Computed values

AgCd2GaS4 [I-42m] by PET-MAD-S 1.6+D3(BJ) (machine-learned potential) → VRH shear modulus G 17.06 GPa, VRH Young's modulus 47.02 GPa, elastic stiffness coefficient c11 81.03 GPa, elastic stiffness coefficient c12 58.16 GPa, elastic stiffness coefficient c13 57.53 GPa, elastic stiffness coefficient c33 71.04 GPa
Zr4NiSi4 [C2/m] by PET-OMat-S (machine-learned potential) → VRH shear modulus G 92.88 GPa, VRH Young's modulus 228.1 GPa, Poisson's ratio (Hill) 0.228, aggregate compressional wave velocity VP 6.697 km/s, vt (polycrystal) 3.976 km/s, Debye temperature (elastic) 511.5 K
HfTiAg [P4/nmm] by MACE-MPA-0 (machine-learned potential) → VRH shear modulus G 48.82 GPa, VRH Young's modulus 129.3 GPa, energy per atom referenced to the I4mm structure 59.58 meV/atom, Poisson's ratio (Hill) 0.324, aggregate compressional wave velocity VP 4.362 km/s, vt (polycrystal) 2.225 km/s
ZnHg2SSe2 [Cmc21] by PET-MAD-S 1.6 (machine-learned potential) → VRH shear modulus G 17.92 GPa, VRH Young's modulus 48.43 GPa, Poisson's ratio (Hill) 0.351, aggregate compressional wave velocity VP 3.340 km/s, vt (polycrystal) 1.599 km/s, Debye temperature (elastic) 180.9 K
ordered In0.25Al0.5Ga0.25P0.75Sb0.25 [Ima2] by PET-OMat-S (machine-learned potential) → VRH shear modulus G 35.70 GPa, VRH Young's modulus 90.01 GPa, highest Γ-point phonon frequency of the simulation cell 412.1 1/cm, energy relative to the Pm ordering -4.142 meV/atom, Poisson's ratio (Hill) 0.261, empirical Vickers hardness estimate 5.390 GPa
Ni2AgAl3 [P3m1] by EAM (force field) (remark: doubtful: it relaxed to a cell whose proportions differ from the given one's by over 8%) → VRH shear modulus G 37.40 GPa, VRH Young's modulus 100.2 GPa, elastic stiffness coefficient c11 160.7 GPa, elastic stiffness coefficient c12 79.27 GPa, elastic stiffness coefficient c13 70.03 GPa, elastic stiffness coefficient c33 174.0 GPa
Fe3Ni7 [C2/m] by PET-OMat-S (machine-learned potential) → VRH shear modulus G 89.44 GPa, VRH Young's modulus 228.1 GPa, Poisson's ratio (Hill) 0.275, aggregate compressional wave velocity VP 5.758 km/s, vt (polycrystal) 3.208 km/s, Debye temperature (elastic) 477.5 K
Fe2Hf3Si4 [C2/m] by PET-OMat-S (machine-learned potential) → VRH shear modulus G 89.13 GPa, VRH Young's modulus 226.8 GPa, Poisson's ratio (Hill) 0.273, aggregate compressional wave velocity VP 5.543 km/s, vt (polycrystal) 3.100 km/s, Debye temperature (elastic) 415.6 K
TiRu4Ge3 [I4/mmm] by PET-OMat-S (machine-learned potential) → VRH shear modulus G 77.05 GPa, VRH Young's modulus 206.0 GPa, elastic stiffness coefficient c11 313.6 GPa, elastic stiffness coefficient c12 193.7 GPa, elastic stiffness coefficient c13 123.8 GPa, elastic stiffness coefficient c33 386.1 GPa
ordered Hf0.5Zr0.5TiVRu [P-4m2], in the HfZrTi2Mn2Ru2 lattice by SevenNet-l3i5 (machine-learned potential) → VRH shear modulus G 16.47 GPa, VRH Young's modulus 48.04 GPa, elastic stiffness coefficient c11 215.0 GPa, elastic stiffness coefficient c12 191.8 GPa, elastic stiffness coefficient c13 172.7 GPa, elastic stiffness coefficient c33 233.4 GPa
ordered MgS0.5Se0.5 [P3m1] by SevenNet-l3i5 (machine-learned potential) → VRH shear modulus G 17.69 GPa, VRH Young's modulus 47.44 GPa, elastic stiffness coefficient c11 75.88 GPa, elastic stiffness coefficient c12 40.96 GPa, elastic stiffness coefficient c13 33.98 GPa, elastic stiffness coefficient c33 78.01 GPa
V2Ni3 [Cmcm] by PET-OMat-S (machine-learned potential) → VRH shear modulus G 76.30 GPa, VRH Young's modulus 202.2 GPa, Poisson's ratio (Hill) 0.325, aggregate compressional wave velocity VP 6.105 km/s, vt (polycrystal) 3.109 km/s, Debye temperature (elastic) 457.0 K